Computed values

CdZr₃ (space group I4/mmm)
functional: PBEsol
volume: 21.2 Å³/atom

VWB4 (space group Pmmm), 1 + 1 superlattice
functional: PET-MAD-S 1.6 (machine-learned potential)
formation energy: -0.45 eV/atom

aluminum monotelluride (space group P6₃/mmc)
functional: r2SCAN
density: 5.109 g/cm³
mean distance to the nearest neighbour: 2.916 Å
lattice constant a: 4.097 Å
lattice constant c: 13.83 Å
mean distance from Al to its 6 nearest neighbours: 2.930 Å

PbSe₂Sn, two-dimensional (2D) nanosheet
functional: HISS
calculated band gap: 1.25 eV

ordered Ag₂In₀.₅Ga₀.₅ (space group Amm2), 1/1 SL
functional: LDA
density of states within about 0.4 eV of the Fermi level: 0.281 states/eV per atom

C₃Hf₂Y (space group P3̄m1)
functional: HSE06
calculated band gap: 0.00 eV

Ag₂V (space group C2/m)
functional: r2SCAN
density: 8.966 g/cm³
mean distance to the nearest neighbour: 2.478 Å
lattice constant a: 4.993 Å
lattice constant b: 8.512 Å
lattice constant c: 5.043 Å
β of the conventional cell: 112.8 °

ordered CaMo₀.₅W₀.₅O₄ (space group P2/c), 2/2 SL
functional: r2SCAN
electron effective mass: 3.39 m_e

orthorhombic copper germanium selenide
functional: vdW-DF
remark: doubtful: it includes the strain energy of another functional's geometry
formation energy: -0.13 eV/atom
observed: formation enthalpy = -173.9 kJ/mol (298 K, EMF)

Cr4AsP (space group P4/mmm), 1 + 1 superlattice
functional: r2SCAN
remark: not the ground state; doubtful
elastic Debye temperature: 439.4 K

ordered V₂CSn₀.₅Ge₀.₅ (space group P3̄m1), 2/2 SL
functional: PET-MAD-S 1.6 (machine-learned potential)
formation energy: -0.49 eV/atom

MAX-phase GaNTi₂
functional: PBEsol
density of states within about 0.4 eV of the Fermi level: 0.428 states/eV per atom

Cs2NiRhS4 (space group P2/c), 2 + 2 superlattice
functional: HISS
largest spin moment on one atom: 1.360 μB

BaF₂PbSb₂Zn₂ (space group P2₁/m), 2/2 SL
functional: PBEsol
volume: 22.4 Å³/atom

Rh₅Sn (space group Cmmm)
functional: r2SCAN
lattice constant a: 3.878 Å
lattice constant b: 11.66 Å
lattice constant c: 3.897 Å
density: 11.93 g/cm³
mean distance to the nearest neighbour: 2.697 Å
mean distance from Sn to its 12 nearest neighbours: 2.772 Å

HfO₆SnZn₂ (space group R3), 1/1 SL
functional: HSE06
calculated band gap: 4.55 eV

Fe2RbSe2 (space group I4/mmm)
functional: SOGGA
density of states within about 0.4 eV of the Fermi level: 0.641 states/eV per atom
spin polarisation near the Fermi level: 13.59 %
largest spin moment on one atom: 2.731 μB

BiCsS₂ (space group R3m)
functional: r2SCAN
volume: 30.8 Å³/atom

Nb₂Ti (space group Cmcm)
functional: r2SCAN
formation energy: 0.05 eV/atom

BaSrCa2Ag2 (space group C2/m), 2 + 2 superlattice
functional: LDA
remark: doubtful: it includes the strain energy of another functional's geometry
formation energy: -0.11 eV/atom

ordered Mg₀.₅Cd₀.₅CoNiIn (space group P4̄m2), 1/1 SL
functional: PET-OMat-S (machine-learned potential)
formation energy: 0.03 eV/atom

Te₄VZr (space group P3̄m1), 2/2 SL
functional: r2SCAN+rVV10
density of states within about 0.4 eV of the Fermi level: 0.564 states/eV per atom
spin polarisation near the Fermi level: 54.36 %
largest spin moment on one atom: 1.722 μB

BaSrMg2Si2 (space group P4mm)
functional: r2SCAN+rVV10
reflectance at 589 nm: 51.13 %
refractive index at 589 nm: 4.788
extinction coefficient at 589 nm: 2.386
refractive index at 193 nm: 0.765
extinction coefficient at 193 nm: 1.706

L12 Rh₃Ti
functional: HSE06
density of states within about 0.4 eV of the Fermi level: 0.583 states/eV per atom